Ba substituting for Y in YScO3 (Imma) (1 in 6) was studied in r2SCAN+rVV10, where its net magnetic moment of the simulation cell (spin only) equals 1 Bohr magnetons and its highest spin moment of any atom equals 0.630 Bohr magnetons. Within DFT-PBEsol, Sn3HfZn4O12 (P-1) is found to have a volume of 11.1 A^3/atom. Within DFT-r2SCAN, Na_Ca in Zn3RuCa2 (R-3m) (1/8 substitution) is found to have an average DOS within approximately ±0.4 eV of the Fermi level of 0.434 states/eV per atom. Within mBEEF, GaCu2LaGe (P4/nmm) is found to have an average DOS within approximately ±0.2 eV of the Fermi level of 0.410 states/eV per atom. CuSc5S8 (F-43m) was studied in DFT-HSE06, where its calculated band-gap energy equals 2.16 eV. Within DFT-HSE06, Ge_Al^{×} (next to 6 Al and 8 Co) in Al3Co4Ge (Pmmm) (calculated in a cell of 32 atoms) is found to have an average DOS within approximately ±0.4 eV of the Fermi level of 0.265 states/eV per atom, a near-E_F spin polarization of 3.76 %, a net magnetic moment of the simulation cell (spin only) of 11.22 Bohr magnetons and a highest spin moment of any atom of 0.939 Bohr magnetons. Re2SeTe3 (P-1) was studied in DFT-PBEsol, where its calculated maximum bandgap in the neighbourhood of the Fermi energy equals 0.478 eV and its calculated energy of the lowest unoccupied state relative to the highest occupied state equals 0.478 eV. Within DFT-r2SCAN, a neutral C vacancy (site 4 of 6) in TiHf4NbC6 (P3m1) (48-atom cell) is found to have an average DOS within approximately ±0.4 eV of the Fermi level of 0.205 states/eV per atom. The (101) surface of Ca4La2As3O2 (I4/mmm) (8.9 Å film) was studied in DFT-r2SCAN, where its average nearest-neighbor distance ⟨d_NN⟩ equals 2.530 Å, its vertical distance between the film's topmost and bottommost nuclei equals 8.451 Å and its shortest interatomic contact equals 2.272 Å. Within DFT-HSE06, V_N^{×} in a sheet of CuC3NH4I (calculated in a cell of 40 atoms) (remark: doubtful) is found to have an IP of 5.27 eV. Within PET-OMat-S (machine-learned potential), Ca_Ba (next to 3 O) in IrBa6O2 (C2/m) (1/18 substitution) is found to have an energy of substitution of -0.18 eV. Within HISS, Pd5Rh (100) (Cmmm) (7.7 Å thick layer) (remark: doubtful) is found to have an average DOS within approximately ±0.2 eV of the Fermi level of 0.933 states/eV per atom. Within DFT-r2SCAN, Zn_Cu in Al2CuIr2FeTi2 (P-4m2) (1/4 substitution) is found to have an a-axis length of 4.243 Å, a unit-cell edge length c of 6.032 Å, an average bond length at the dopant site (8 nearest neighbors) of 2.635 Å and a volumetric strain based on volume per atom of 0.430 %. Within DFT-r2SCAN, Co2Ti3 (P4/mmm) (remark: doubtful: two programs disagree under PBEsol) is found to have an average DOS within approximately ±0.2 eV of the Fermi level of 0.746 states/eV per atom. The (10-11) surface of Cu7Al6 (R-3m) (12.4 Å film) was studied in DFT-HSE06 (remark: doubtful: it includes the strain energy of another functional's geometry), where its surface energy γ equals 1.16 J m⁻². Within r2SCAN+D3(BJ), a 2D form of WSSe (Pmma) (4L) (remark: doubtful) is found to have an effective mass of electrons of 0.45 m_0. MnSrBa2S4O2 (I4/mmm) was studied in DFT-PBEsol, where its average DOS within approximately ±0.4 eV of the Fermi level equals 0.631 states/eV per atom, its near-E_F spin polarization equals 21.02 % and its highest spin moment of any atom equals 1.088 Bohr magnetons. AlYO2S (P4mm) was studied in MACE-MPA-0 (machine-learned potential), where its elastic tensor component C44 equals 49.49 GPa and its Hill-averaged Poisson ratio equals 0.261. Within DFT-r2SCAN, Al8Cu2Co (001) (C2/m) (14.9 Å thick layer) is found to have a surface energy γ of 1.23 J m⁻². Within DFT-PBEsol, Ti6C2O (P42/mnm) is found to have a lowest optical phonon frequency at Γ (imaginary shown as negative) of 87.85 cm-1. Within v2-sregTM, Ga2CuPd3 (101) (P4/mmm) (11.7 Å thick layer) is found to have a calculated band-gap energy of 0.00 eV. Within PET-OMat-S (machine-learned potential), Zn2CuRh3 (Cmmm) is found to have a B_0 of 172 GPa. Within r2SCAN+SOC, PdBi2 (Fm-3m) is found to have a calculated band-gap energy of 0.00 eV. In experiments on PdBi2 (α, C2/m), the band gap is 0 eV (a metal, no gap). Hf substituting for Sr (site 1 of 2) in BaSr2Cu (R3m) (1 in 14) was studied in DFT-r2SCAN, where its energy of substitution equals 1.63 eV. Pb3CdSnTe5 (Cm) was studied in DFT-PBEsol, where its a-axis length equals 7.758 Å, its unit-cell parameter b equals 4.475 Å and its unit-cell edge length c equals 18.39 Å. A neutral P-on-Sb antisite (next to 1 Al and 3 In) in In4Al4P5Sb3 (Pm) (64-atom cell, from the pure elements) was studied in DFT-PBEsol, where its formation energy E_f equals -0.62 eV. RbTl2ClBr2 (Cm) was studied in DFT-PBEsol (remark: doubtful), where its hole conductivity effective mass (directional harmonic mean) equals 0.950 m_0. ordered Si0.5Ge0.5 (P21/m) was studied in DFT-PBEsol, where its volume equals 21.3 A^3/atom. V_Te^{×} (site 4 of 4) in ordered Cd0.4Hg0.6S0.2Te0.8 (Cm) (calculated in a cell of 30 atoms) was studied in HISS, where its calculated maximum bandgap in the neighbourhood of the Fermi energy equals 0.851 eV and its calculated energy of the lowest unoccupied state relative to the highest occupied state equals 0.851 eV. PtTe (P42/mmc) was studied in OFR2, where its average DOS within approximately ±0.2 eV of the Fermi level equals 0.128 states/eV per atom. ordered In0.6Ga0.4Te (110) (I4/mmm) (9.1 Å thick layer) was studied in DFT (LDA) (remark: doubtful), where its average DOS within approximately ±0.2 eV of the Fermi level equals 0.480 states/eV per atom. V_Zr^{×} in ZrMg3 (P63/mmc) (supercell of 24 atoms, under zirconium-rich conditions) was studied in AM05 (remark: doubtful: it includes the strain energy of another functional's geometry), where its formation energy E_f equals 1.00 eV.